DFT results

At the r²SCAN ΔSCF level, an O atom (neighbours Ga at 1.92 Å (which has 4 O), In at 2.07 Å (5 O), In at 2.24 Å (6 O)) in amorphous In-Ga oxide (In:Ga = 3:1) (defect-free, quenched sample 3) (remark: not checked against measurements; a learned potential made the glass) shows an O 1s XPS binding energy shift vs. the mean over O atoms in the defect-free film of 0.41 eV.
At the r²SCAN+rVV10 on rescaled r²SCAN geometries level, the O–vacancy complex in cubic Ta in Im-3m, #229 (remark: not checked against measurements) shows a log₁₀(N_vac/N_host) for a trapped O fraction of 0.5 at T = 100 °C of -12.4, a log₁₀(N_vac/N_host) for a trapped O fraction of 0.5 at T = 400 °C of -7.0 and a log₁₀(N_vac/N_host) for a trapped O fraction of 0.5 at T = 800 °C of -4.5.